Calculated properties

According to HSE, LaRh (space group P21/m) has a computed band-gap energy of 0.00 eV. At the r²SCAN level, a neutral In vacancy (next to 12 Cu, 1 In and 3 Sn) in Cu8In3Sn (space group P3m1) (36-atom cell, from the pure elements) shows a formation energy E_f of 0.19 eV. According to r²SCAN, a neutral Al-on-As antisite (site 4 of 6) in Al4As3Sb (space group P3m1) (64-atom cell, from the pure elements) (remark: doubtful) has a formation energy E_f of 3.71 eV. According to r²SCAN, Zn_Si (site 2 of 3) in La2VPt3Si4 (space group P-4m2) (substitution level 1/16) has a N(E) within ~0.4 eV of EF of 0.474 states/eV per atom, a near-EF spin polarization of 5.74 % and a max. atomic spin moment ms of 2.061 μ_B. According to optB88-vdW, a two-dimensional structure of WSnS2Te2 (space group Cm) (1 ML) (remark: doubtful: it includes the strain energy of another functional's geometry) has a ΔHf of -0.04 eV per atom. At the N12 level, neutral v_Zn (12-fold site) in LaPt4Zn6 (space group P-6m2) (supercell of 33 atoms) shows a N(E) within ~0.4 eV of EF of 0.378 states/eV per atom. According to vdW-DF3-opt2, a (010) slab of ordered GeSe0.5Te0.5 (space group Cm) (film 4.0 angstroms in thickness) has a computed band-gap energy of 0.87 eV. At the DFT-LDA level, ScPd2Ga (space group Fm-3m) shows a N(E) within ~0.2 eV of EF of 0.494 states/eV per atom and a ⟨vF⟩ of 6.207 10⁵ m/s. According to HLE16, a (11-20) slab of ordered Mg0.4Cd0.2Zn0.4Se (space group R3m) (film 6.2 angstroms in thickness) has an ionisation energy of 7.17 eV. According to r²SCAN, neutral O_i in La3Zn8In3 (space group C2/m) (supercell of 28 atoms) has a N(E) within ~0.4 eV of EF of 0.421 states/eV per atom. At the r2SCAN+SOC level, YSi3 (space group I4/mmm) shows a N(E) within ~0.4 eV of EF of 0.342 states/eV per atom. At the BEEF-vdW level, a (101) slab of Ti5GeSb2 (space group I4/mcm) (film 11.5 angstroms in thickness) shows a WF of 4.05 eV. According to DFT-LDA, neutral v_Cd (next to 4 Se) in ordered Cd0.4Zn0.6S0.2Se0.8 (space group R3m) (30-atom supercell, referenced to the pure elements) (remark: doubtful: it includes the strain energy of another functional's geometry) has a formation energy E_f of 3.13 eV. According to WC, a (11-20) slab of CuCrS2 (space group R3m) (film 3.5 angstroms in thickness) has a total magnetic moment per atom of 0.75 μB per atom. At the r2SCAN+D3(BJ) level, a neutral Ga-on-In antisite (site 1 of 4) in In4Ga2Se5S (space group P3m1) (36-atom cell) shows a mean outward displacement of first-shell atoms from the defect site of -0.165 Å and a maximum host-atom displacement Δr_max of 0.170 Å. According to TM, a (110) slab of ordered Zr0.5Ti0.5Si2 (space group Pmma) (film 7.6 angstroms in thickness) has a N(E) within ~0.2 eV of EF of 0.370 states/eV per atom. According to WC, Rb_Ba in Ba3W2O9 (space group R-3c) (substitution level 1/6) (remark: doubtful: it includes the strain energy of another functional's geometry) has a substitutional energy of 5.01 eV. According to r²SCAN, BaCuAs (space group P213) has a computed band-gap energy of 1.00 eV. At the MS0 level, alpha-SnS (space group Pnma) shows a computed largest eigenvalue gap in the neighborhood of the Fermi level of 1.046 eV and a computed HOMO-LUMO energy gap ΔEHL of 1.046 eV. Experiment gives SnS (Pnma) a band gap of 1.1 eV (herzenbergite, indirect). At the SevenNet-l3i5 (machine-learned potential) level, Lu_Pt in tetragonal PtS (substitution level 1/16) shows a substitutional energy of -2.71 eV. According to GW (G0W0 from HSE06), orthorhombic Bi2SiO5 (space group Cmc21) has an onset energy of strong light absorption (abs. coeff. 10/μm) of 5.837 eV, a R(589 nm) of 12.40 %, an index of refraction at 589 nm of 2.087, a 589 nm extinction coefficient of 0.000, an index of refraction at 193 nm of 3.344 and a 193 nm extinction coefficient of 0.986. At the vdW-DF-cx level, Ti4VGe3 (space group I4/mcm) shows a computed band-gap energy of 0.00 eV. According to GGA-PBEsol, HgTl2PbBr4 (space group C2/m) has a ΔHf of -0.81 eV per atom. According to rMGGAC, a (110) slab of AuAg4 (space group I4/m) (film 13.6 angstroms in thickness) (remark: doubtful) has a N(E) within ~0.2 eV of EF of 0.326 states/eV per atom. At the r2SCAN+SOC level, neutral Ir_i in Y4RuIr2 (space group R-3m) (supercell of 28 atoms) shows a N(E) within ~0.4 eV of EF of 0.459 states/eV per atom. According to HSE06+D3(BJ), Y6Si2CI6 (space group C2/m) (remark: doubtful: it includes the strain energy of another functional's geometry) has a ΔHf of -1.48 eV per atom. According to r²SCAN, Ta5Nb3Co (space group Imm2) has a N(E) within ~0.4 eV of EF of 0.944 states/eV per atom and a mixing energy relative to Ta8Co and Nb8Co in the I4/mmm structure of 4.914 meV atom⁻¹. At the HSE level, a (101) slab of Nb2Ni (space group I4/mcm) (film 11.4 angstroms in thickness) (remark: doubtful: it includes the strain energy of another functional's geometry) shows a surface energy σ of 2.67 J/m². According to GGA-PBEsol, IrIn5 (space group I4/mcm) has a N(E) within ~0.4 eV of EF of 0.384 states/eV per atom. According to r2SCAN+rVV10, Cr_Pt in CuPtF6 (space group P-1) (substitution level 1/6) has a total magnetization of the cell of 8 μ_B and a max. atomic spin moment ms of 1.741 μ_B. According to optB86b-vdW, a (100) slab of HfVGa (thickness t ≈ 9 Å (ordered-cell indices)) has a N(E) within ~0.2 eV of EF of 1.083 states/eV per atom. At the HSE level, a (10-11) slab of RaSb2O6 (space group P-31m) (film 11.0 angstroms in thickness) shows an average nearest-neighbor distance of 2.044 Å, a slab thickness between the outermost nuclei of 9.609 Å and a minimum atomic pair distance r_min of 1.850 Å.